Task: estimate the DFT (r2SCAN) result for GdCs3Sb2O6 in #164.
Answer: mean Bader charge on cesium atoms 0.82 e, mean Bader charge on gadolinium atoms 2.22 e, mean Bader charge on antimony atoms 1.70 e and mean Bader charge on oxygen atoms -1.35 e

Q: What does r2SCAN+U give for iron neptunium oxide (FeNpO4) in #14?
A: The mean Bader charge on iron atoms is 1.58 e, the mean Bader charge on neptunium atoms is 2.85 e and the mean Bader charge on oxygen atoms is -1.11 e.

Q: What does DFT (r2SCAN) give for the Mg-Ni-Cu compound MgNiCu in #74?
A: The mean Bader charge on magnesium atoms is 1.58 e, the mean Bader charge on nickel atoms is -0.90 e and the mean Bader charge on copper atoms is -0.67 e.

Q: What does DFT (r2SCAN) give for the Zr-Ag compound Zr5Ag in #123?
A: The mean Bader charge on zirconium atoms is 0.23 e and the mean Bader charge on silver atoms is -1.16 e.

Task: estimate the DFT (r2SCAN) result for yttrium scandium iridium germanide (YScIr2Ge4) in #71.
Answer: mean Bader charge on yttrium atoms 1.79 e, mean Bader charge on scandium atoms 1.60 e, mean Bader charge on iridium atoms -1.44 e and mean Bader charge on germanium atoms -0.13 e

Task: estimate the r2SCAN+rVV10 result for C8H15N3S in P-1.
Answer: mean Bader charge on carbon atoms 0.21 e, mean Bader charge on hydrogen atoms 0.10 e, mean Bader charge on nitrogen atoms -1.01 e and mean Bader charge on sulfur atoms -0.16 e

Task: estimate the DFT (r2SCAN) result for barium uranium nitride (BaU2N4) in #227.
Answer: mean Bader charge on barium atoms 1.45 e, mean Bader charge on uranium atoms 2.37 e and mean Bader charge on nitrogen atoms -1.55 e

Q: What does r2SCAN+rVV10 give for Sn2Cs2Sb2Te in #12?
A: The mean Bader charge on cesium atoms is 0.76 e, the mean Bader charge on tin atoms is 0.34 e, the mean Bader charge on antimony atoms is -0.68 e and the mean Bader charge on tellurium atoms is -0.83 e.

Q: What does r2SCAN+rVV10 give for HgTl2SiS4 in #121?
A: The mean Bader charge on thallium atoms is 0.63 e, the mean Bader charge on mercury atoms is 0.59 e, the mean Bader charge on silicon atoms is 2.66 e and the mean Bader charge on sulfur atoms is -1.13 e.

Q: What does DFT (r2SCAN) give for cesium thallium bismuth oxide (Cs2TlBiO4) in #82?
A: The mean Bader charge on cesium atoms is 0.84 e, the mean Bader charge on thallium atoms is 1.37 e, the mean Bader charge on bismuth atoms is 1.81 e and the mean Bader charge on oxygen atoms is -1.21 e.

Task: estimate the DFT (r2SCAN) result for the Hf-Nb-Mn compound Hf2NbMn3 in #38.
Answer: mean Bader charge on hafnium atoms 1.10 e, mean Bader charge on niobium atoms -0.39 e and mean Bader charge on manganese atoms -0.60 e

Q: What does r2SCAN+U give for sodium zinc vanadium fluoride (NaZnVF6) in #163?
A: The mean Bader charge on sodium atoms is 0.92 e, the mean Bader charge on zinc atoms is 1.51 e, the mean Bader charge on vanadium atoms is 2.12 e and the mean Bader charge on fluorine atoms is -0.76 e.

Q: What does DFT (r2SCAN) give for NdS2 in P21/c?
A: The mean Bader charge on neodymium atoms is 1.96 e and the mean Bader charge on sulfur atoms is -0.98 e.

Q: What does DFT (r2SCAN) give for Y2Mg3Ag9 in C222?
A: The mean Bader charge on yttrium atoms is 1.74 e, the mean Bader charge on magnesium atoms is 1.51 e and the mean Bader charge on silver atoms is -0.89 e.

Q: What does r2SCAN+rVV10 give for Tl3Cr2PaSe6 in C2/m?
A: The mean Bader charge on thallium atoms is 0.49 e, the mean Bader charge on chromium atoms is 1.16 e, the mean Bader charge on protactinium atoms is 2.11 e and the mean Bader charge on selenium atoms is -0.99 e.

Task: estimate the r2SCAN+rVV10 result for rubidium cerium hafnium selenide (Rb3Ce2HfSe6) in #12.
Answer: mean Bader charge on rubidium atoms 0.77 e, mean Bader charge on cerium atoms 1.74 e, mean Bader charge on hafnium atoms 2.04 e and mean Bader charge on selenium atoms -1.31 e

Q: What does r2SCAN+rVV10 give for NbTa2Te2Se4 in #156?
A: The mean Bader charge on tantalum atoms is 1.66 e, the mean Bader charge on niobium atoms is 1.14 e, the mean Bader charge on tellurium atoms is -0.55 e and the mean Bader charge on selenium atoms is -0.84 e.

Q: What does DFT (r2SCAN) give for barium aluminum germanide (Ba7Al4Ge9) in #42?
A: The mean Bader charge on barium atoms is 1.22 e, the mean Bader charge on aluminum atoms is 1.24 e and the mean Bader charge on germanium atoms is -1.50 e.

Q: What does r2SCAN+rVV10 give for lanthanum yttrium carbide (LaYC) in #156?
A: The mean Bader charge on lanthanum atoms is 1.00 e, the mean Bader charge on yttrium atoms is 1.26 e and the mean Bader charge on carbon atoms is -2.26 e.

Q: What does DFT (r2SCAN) give for scandium zinc nitride (Sc3ZnN) in #63?
A: The mean Bader charge on scandium atoms is 1.37 e, the mean Bader charge on zinc atoms is -2.08 e and the mean Bader charge on nitrogen atoms is -2.04 e.

Task: estimate the DFT (r2SCAN) result for niobium vanadium silicide (Nb5V5Si6) in #6.
Answer: mean Bader charge on niobium atoms 0.76 e, mean Bader charge on vanadium atoms 0.80 e and mean Bader charge on silicon atoms -1.30 e

Task: estimate the r2SCAN+rVV10 result for strontium bismuth gallium telluride (Sr2BiGaTe5) in #36.
Answer: mean Bader charge on strontium atoms 1.50 e, mean Bader charge on bismuth atoms 0.84 e, mean Bader charge on gallium atoms 0.66 e and mean Bader charge on tellurium atoms -0.90 e

Q: What does DFT (r2SCAN) give for the La-Zn-Sn compound La8Zn2Sn in #12?
A: The mean Bader charge on lanthanum atoms is 0.62 e, the mean Bader charge on zinc atoms is -1.56 e and the mean Bader charge on tin atoms is -1.81 e.

Task: estimate the r2SCAN+U result for Li4Co3MnP4O16 in #6.
Answer: mean Bader charge on lithium atoms 0.91 e, mean Bader charge on cobalt atoms 1.48 e, mean Bader charge on manganese atoms 1.60 e, mean Bader charge on phosphorus atoms 3.86 e and mean Bader charge on oxygen atoms -1.57 e

Task: estimate the DFT (r2SCAN) result for sodium indium ruthenium oxide (Na3In3RuO8) in #166.
Answer: mean Bader charge on sodium atoms 0.88 e, mean Bader charge on indium atoms 1.89 e, mean Bader charge on ruthenium atoms 1.81 e and mean Bader charge on oxygen atoms -1.26 e

Task: estimate the DFT (r2SCAN) result for the Ca-Mn-Pd-Cu compound Ca2MnPd5Cu2 in #127.
Answer: mean Bader charge on calcium atoms 1.38 e, mean Bader charge on manganese atoms 0.81 e, mean Bader charge on palladium atoms -0.68 e and mean Bader charge on copper atoms -0.08 e

Q: What does DFT (r2SCAN) give for aluminum carbide (Al3C) in #166?
A: The mean Bader charge on aluminum atoms is 1.08 e and the mean Bader charge on carbon atoms is -3.23 e.

Task: estimate the r2SCAN+rVV10 result for hafnium telluride (HfTe2) in #186.
Answer: mean Bader charge on hafnium atoms 1.82 e and mean Bader charge on tellurium atoms -0.91 e

Task: estimate the r2SCAN+U result for potassium calcium nickel fluoride (K2CaNiF6) in #225.
Answer: mean Bader charge on potassium atoms 0.90 e, mean Bader charge on calcium atoms 1.65 e, mean Bader charge on nickel atoms 1.49 e and mean Bader charge on fluorine atoms -0.82 e

Task: estimate the r2SCAN+rVV10 result for yttrium phosphide (Y4P3) in #166.
Answer: mean Bader charge on yttrium atoms 1.48 e and mean Bader charge on phosphorus atoms -1.98 e

Q: What does DFT (r2SCAN) give for CrFeGeSe4 in #91?
A: The mean Bader charge on iron atoms is 0.94 e, the mean Bader charge on chromium atoms is 1.26 e, the mean Bader charge on germanium atoms is 0.90 e and the mean Bader charge on selenium atoms is -0.77 e.

Q: What does DFT (r2SCAN) give for the Mg-Ag-In compound Mg3Ag2In in #123?
A: The mean Bader charge on magnesium atoms is 1.53 e, the mean Bader charge on silver atoms is -1.67 e and the mean Bader charge on indium atoms is -1.26 e.